crystal; symmetry; case; theory; remark; result
Nb2C(11-20) surface; P-3m1; 7.8-Å-thick slab; GGA-PBEsol; -; electronic DOS in a window of about ±0.2 eV centered on the Fermi energy 0.619 states/eV per atom
YHf4Co5; P4/mmm; -; r²SCAN; -; "electronic DOS in a window of about ±0.2 eV centered on the Fermi energy 0.385 states/eV per atom; spin polarization around the Fermi energy 64.03 %; maximum atom-resolved spin moment 1.421 μ_B"
Sc4PdIn3; P4/mmm; (110) surface, 4.6 Å film; r²SCAN; -; electronic DOS in a window of about ±0.2 eV centered on the Fermi energy 0.955 states/eV per atom
W3Mo; P4/nmm; (100) surface, 7.9 Å film; r²SCAN; doubtful: the cells may differ in a second way, such as a distortion that only some of them made, so their differences needn't come from the stated change; electronic DOS in a window of about ±0.2 eV centered on the Fermi energy 0.864 states/eV per atom
Ta3V2C5(100) surface; C2/m; 8.9-Å-thick slab; r2SCAN+SOC; -; electronic DOS in a window of about ±0.2 eV centered on the Fermi energy 0.318 states/eV per atom
CoSn4; P4/nbm; -; WC; -; electronic DOS in a window of about ±0.2 eV centered on the Fermi energy 0.436 states/eV per atom
TiCoSi4(11-20) surface; R-3m; 9.0-Å-thick slab; GGA-PBEsol; -; electronic DOS in a window of about ±0.2 eV centered on the Fermi energy 0.549 states/eV per atom
Mg3PdAl3Ge2(10-10) surface; P-62m; 11.7-Å-thick slab; r²SCAN; -; electronic DOS in a window of about ±0.2 eV centered on the Fermi energy 0.259 states/eV per atom
YbMn2Ge2; I4/mmm; (100) surface, 3.9 Å film; HISS; -; "electronic DOS in a window of about ±0.2 eV centered on the Fermi energy 0.292 states/eV per atom; spin polarization around the Fermi energy 31.09 %; maximum atom-resolved spin moment 3.972 μ_B"
Mg2Y3Sc; -; thin (101)-oriented layer, approximately 14 Å in thickness, {301}-oriented with respect to the parent tetragonal axes; BEEF-vdW; -; electronic DOS in a window of about ±0.2 eV centered on the Fermi energy 1.521 states/eV per atom
V2MoMn; -; thin (110)-oriented layer, ca. 8 Å thick; optB86b-vdW; -; electronic DOS in a window of about ±0.2 eV centered on the Fermi energy 1.095 states/eV per atom
Mg3PtPd2(110) surface; P4/mmm; 12.7-Å-thick slab; vdW-DF-cx; -; electronic DOS in a window of about ±0.2 eV centered on the Fermi energy 0.406 states/eV per atom